Simulation summary

Formula; Symmetry; Functional; Density of states within about 0.2 eV of the Fermi level [states/eV per atom]; Largest spin moment on one atom [μB]; Largest orbital moment on one atom, in size [μB]
CoGaGe; P4/nmm; PBEsol+SOC; 0.423; 0.499; 0.027